formula & system & theory & remark & result \\
\hline
vacancy-compensated Ca-substituted B1-Al$_{0.75}$Sc$_{0.25}$N (dopant cation fraction 12.5%, 4.17% of N sites empty) & stress-free, one quasi-random Al30Sc12Ca6N46 cell & r2SCAN+rVV10 & - & cell volume per cation 19.66 Å3 \\
t-Hf$_{0.5}$Zr$_{0.5}$O$_2$:Sr (P42/nmc) with 3.12% Sr on the cation sublattice and 1.56% charge-compensating V_O on the O sublattice & clamped to the polar phase's (111) plane at +3% biaxial strain, in its own lowest orientation, one quasi-random Zr16Hf15SrO63 cell & r2SCAN+rVV10 & the tetragonal cell is distorted, and is tetragonal only on average & cell volume per cation 34.45 Å3; (σ$_{xx}$ + σ$_{yy}$)/2 with z along the plane normal, tensile positive 3.5 GPa \\
polar orthorhombic (Pca21) HfO2 with Gd on 6.25% of the cation sites, Ce on 3.12% of the cation sites and compensating vacancies on 1.56% of the O sites & stress-free, one quasi-random Hf29Gd2CeO63 cell, uniform polarization reversal with oxygen crossing the cation planes, through Pbcm & r2SCAN+rVV10 & 4f levels left out & cell volume per cation at the saddle point 33.20 Å3; theoretical E$_{gap}$ (at the transition state) 1.97 eV \\
polar orthorhombic (Pca21) ZrO2 with Mg on 3.12% of the cation sites and compensating vacancies on 1.56% of the O sites & (001) film at +1% biaxial strain, one quasi-random Zr31MgO63 cell, uniform polarization reversal through the tetragonal structure & r2SCAN+rVV10 & - & cell volume per cation at the saddle point 34.40 Å3; theoretical E$_{gap}$ (at the transition state) 4.36 eV \\
cubic zinc-blende Al$_{0.75}$Sc$_{0.25}$N with Si substituted on 6.25% of the cation sites and 2.08% of the cation sites left vacant for charge compensation & stress-free, one quasi-random Al32Sc12Si3N48 cell & r2SCAN+rVV10 & - & cell volume per cation 22.49 Å3 \\
AlN (wurtzite), La content 8.33% of cation sites & (0001) film at 0% biaxial strain, one quasi-random Al44La4N48 cell, uniform polarization reversal through the layered hexagonal structure & r2SCAN+rVV10 & - & cell volume per cation at the saddle point 20.82 Å3; axial ratio c/a at the transition state 1.496; theoretical E$_{gap}$ (at the transition state) 3.00 eV \\
Sc-doped wurtzite AlN (33.3% of cations replaced), dopants in full columns along [0001] & stress-free, Al32Sc16N48 cell & r2SCAN+rVV10 & - & cell volume per cation 23.02 Å3; c/a ratio 1.536; average internal cell parameter u, in units of c 0.3942 \\
t-ZrO$_2$:Ca (P42/nmc) with 3.12% Ca on the cation sublattice and 1.56% charge-compensating V_O on the O sublattice & clamped to the polar phase's (111) plane at -1% biaxial strain, in its own lowest orientation, one quasi-random Zr31CaO63 cell & r2SCAN+rVV10 & - & cell volume per cation 33.52 Å3; (σ$_{xx}$ + σ$_{yy}$)/2 with z along the plane normal, tensile positive -1.0 GPa \\
P21/c HfO$_2$ with 12.5% of the cations replaced by Ce & clamped to the polar phase's (111) plane at +2% biaxial strain, in its own lowest orientation, one quasi-random Hf28Ce4O64 cell & r2SCAN+rVV10 & - & cell volume per cation 34.21 Å3; (σ$_{xx}$ + σ$_{yy}$)/2 with z along the plane normal, tensile positive -1.7 GPa \\
Mg/Hf co-substituted AlN in the layered hexagonal phase, kept flat, with cation-site fractions of 4.17% and 4.17%, respectively & stress-free, one quasi-random Al44Mg2Hf2N48 cell & r2SCAN+rVV10 & - & cell volume per cation 19.91 Å3; c/a ratio 1.256 \\
wz-Al$_{0.75}$Sc$_{0.25}$N with Hf and compensating vacancies on 6.25% and 2.08% of the cation lattice sites, respectively & (0001) film at -1% biaxial strain, one quasi-random Al32Sc12Hf3N48 cell & r2SCAN+rVV10 & - & cell volume per cation 22.66 Å3; c/a ratio 1.537; average internal cell parameter u, in units of c 0.3987; (σ$_{xx}$ + σ$_{yy}$)/2 with z along the plane normal, tensile positive -3.2 GPa \\
Hf$_{0.5}$Zr$_{0.5}$O$_2$:Cd (Pca2₁, 6.25% cation-site substitution, 3.12% of O sites vacant for charge balance) & stress-free, one quasi-random Hf15Zr15Cd2O62 cell, uniform polarization reversal with oxygen crossing the cation planes, through Pbcm & r2SCAN+rVV10 & - & cell volume per cation at the saddle point 33.12 Å3; theoretical E$_{gap}$ (at the transition state) 3.39 eV \\
polar orthorhombic (Pca21) ZrO2 with Sc on 6.25% of the cation sites and compensating vacancies on 1.56% of the O sites & (111) film at +3% biaxial strain, one quasi-random Zr30Sc2O63 cell, uniform polarization reversal with oxygen crossing the cation planes, through Pbcm & r2SCAN+rVV10 & the polar phase is strongly distorted & cell volume per cation at the saddle point 34.57 Å3; theoretical E$_{gap}$ (at the transition state) 3.73 eV \\
ZrO$_2$ in the polar orthorhombic Pca2_1 structure with Ca replacing 3.12% of the cations and O vacancies on 1.56% (compensating) and 1.56% (uncompensated) of the O sites & stress-free, one quasi-random Zr31CaO62 cell, lowest unconstrained path found for polarization reversal in 32 formula units & r2SCAN+rVV10 & - & cell volume per cation at the saddle point 33.96 Å3; theoretical E$_{gap}$ (at the transition state) 1.65 eV \\
Hf$_{0.5}$Zr$_{0.5}$O$_2$:Fe (Pca2₁, 6.25% cation-site substitution, 1.56% of O sites vacant for charge balance) & stress-free, one quasi-random Hf15Zr15Fe2O63 cell, lowest unconstrained path found for polarization reversal in 32 formula units & r2SCAN+rVV10 & - & cell volume per cation at the saddle point 33.43 Å3; theoretical E$_{gap}$ (at the transition state) 2.17 eV \\
Gd-doped zinc-blende Al$_{0.83}$Sc$_{0.17}$N (16.7% of cations replaced) & stress-free, one quasi-random Al32Sc8Gd8N48 cell & r2SCAN+rVV10 & - & cell volume per cation 24.38 Å3 \\
Al$_{0.67}$Sc$_{0.33}$N (wurtzite), Lu content 2.08% of cation sites & stress-free, one quasi-random Al31Sc16LuN48 cell, lowest unconstrained path found for polarization reversal in 48 formula units & r2SCAN+rVV10 & - & cell volume per cation at the saddle point 23.49 Å3; axial ratio c/a at the transition state 1.512; theoretical E$_{gap}$ (at the transition state) 3.08 eV \\
non-polar orthorhombic (Pbcn) HfO2 with Sr on 6.25% of the cation sites and compensating vacancies on 3.12% of the O sites, with the dopants filling adjacent cation planes in turn, normal to the polar phase's b axis & stress-free, Hf30Sr2O62 cell & r2SCAN+rVV10 & - & cell volume per cation 36.53 Å3 \\
cubic rocksalt (B1) Al$_{0.67}$Sc$_{0.33}$N with magnesium and hafnium substituting 2.08% and 2.08% of the cations, respectively & stress-free, one quasi-random Al30Sc16HfMgN48 cell & r2SCAN+rVV10 & - & cell volume per cation 18.94 Å3 \\
tetragonal (P42/nmc) Hf0.5Zr0.5O2 with Sc on 12.5% of the cation sites and compensating vacancies on 3.12% of the O sites & clamped to the polar phase's (111) plane at +2% biaxial strain, in its own lowest orientation, one quasi-random Hf14Zr14Sc4O62 cell & r2SCAN+rVV10 & the tetragonal cell is distorted, and is tetragonal only on average & cell volume per cation 33.65 Å3; (σ$_{xx}$ + σ$_{yy}$)/2 with z along the plane normal, tensile positive 2.8 GPa \\
HfO$_2$:Ti (Pca2₁, Ti on 6.25% of cation sites) & (001) film at -2% biaxial strain, one quasi-random Hf30Ti2O64 cell, lowest unconstrained path found for polarization reversal in 32 formula units & r2SCAN+rVV10 & - & cell volume per cation at the saddle point 32.03 Å3; theoretical E$_{gap}$ (at the transition state) 3.45 eV \\
ZrO$_2$ in the polar orthorhombic Pca2_1 structure with Al replacing 6.25% of the cations and O vacancies on 1.56% (compensating) and 1.56% (uncompensated) of the O sites & stress-free, one quasi-random Zr30Al2O62 cell, uniform polarization reversal with oxygen crossing the cation planes, through Pbcm & r2SCAN+rVV10 & - & cell volume per cation at the saddle point 32.66 Å3; theoretical E$_{gap}$ (at the transition state) 1.33 eV \\
HfO$_2$:Bi (Pca2₁, 12.5% cation-site substitution, 3.12% of O sites vacant for charge balance) & stress-free, one quasi-random Hf28Bi4O62 cell, uniform polarization reversal through the tetragonal structure & r2SCAN+rVV10 & - & cell volume per cation at the saddle point 34.25 Å3; theoretical E$_{gap}$ (at the transition state) 2.56 eV \\
wurtzite GaN with Gd on 25% of the cation sites & stress-free, one quasi-random Ga36Gd12N48 cell & r2SCAN+rVV10 & - & cell volume per cation 25.74 Å3; c/a ratio 1.585; average internal cell parameter u, in units of c 0.3847 \\